Computed values

Formula & Symmetry & Case & Method & Result \\
\hline
Ag5Pt & #65 & on the lattice of Rh5Pt & DFT-PBEsol & density of states within about 0.2 eV of the Fermi energy 0.241 states/eV per atom \\
Pd5Se2Sn & #139 & +1.5% biaxial strain in the (001) plane & HSE06+D3(BJ) & density of states within about 0.2 eV of the Fermi energy 0.339 states/eV per atom; strain energy 3.537 meV per atom; average in-plane stress (σxx + σyy)/2 (tensile > 0) 2.053 GPa \\